{"compound": "gamma-CMo", "system": "under biaxial strain of +1% in the (10-10) plane", "method": "HSE06", "average volume per atom [Å3/atom]": 10.3}
{"compound": "N3Ti2Y", "space_group": "I4/mmm, tetragonal", "method": "HSE06", "elastic modulus C33 [GPa]": 409.9, "elastic modulus C44 [GPa]": 162.3, "Hill-averaged Poisson ratio": 0.211, "polycrystalline longitudinal sound velocity [km/s]": 8.831, "transverse wave speed cT in a polycrystalline solid [km/s]": 5.345, "θD from the mean sound velocity [K]": 788.5}
{"compound": "Y2VAsO8", "space_group": "I-4m2", "method": "LDA", "shear modulus (VRH average) [GPa]": 56.17, "Hill Young's modulus EH [GPa]": 149.9, "highest Γ-point phonon frequency of the simulation cell [cm^-1]": 917.4, "alloy formation enthalpy from the I41/amd parent compounds YVO4 and YAsO4 [meV per atom]": -0.257, "Hill-averaged Poisson ratio": 0.334, "polycrystalline longitudinal sound velocity [km/s]": 6.951}
{"compound": "Cd2Cu", "space_group": "I4/mmm, tetragonal", "method": "r2SCAN+D3(BJ)", "average DOS within approximately ±0.2 eV of the Fermi level [states/eV per atom]": 0.217, "mean carrier speed at the Fermi energy [10⁵ m/s]": 14.67}
{"compound": "NbVWZr", "space_group": "F-43m, cubic", "method": "PBEsol", "θD from the mean sound velocity [K]": 260.9}
{"compound": "NiRuSc2", "space_group": "P4/mmm, tetragonal", "method": "vdW-DF3-opt2", "lowest ω_opt(Γ) (< 0 if imaginary) [cm^-1]": 140.5}
{"compound": "S2Se2TeZn5", "space_group": "R3m, rhombohedral", "method": "HSE06", "theoretical minimum vertical band gap [eV]": 1.289}
{"compound": "InPbTi6", "space_group": "Pm-3, cubic", "method": "r2SCAN+rVV10", "average volume per atom [Å3/atom]": 18.1}